Computed values

DFT (r2SCAN) gives NbO (space group #221) ([111] axis strained uniaxially by +0.5%) a lowest optical-branch frequency at the BZ center (negative for an imaginary mode) of 130.5 1/cm.

MACE-MPA-0 (machine-learned potential) gives Sc2NiTl (space group P4/mmm) a lowest optical-branch frequency at the BZ center (negative for an imaginary mode) of 69.20 1/cm.